Compound  Space group  Case  Theory  Result
C4 Sc3 Si1  Immm  without spin polarization  DFT (r2SCAN)  calculated band gap 0.0 eV
Cl1 Nb1 Ti1  P4/nmm  -  r2SCAN+D4  ρ_calc 5.35 g/cm³; E_compound − E_competing phases 188 meV per atom; D(EF) 0.69 per eV per atom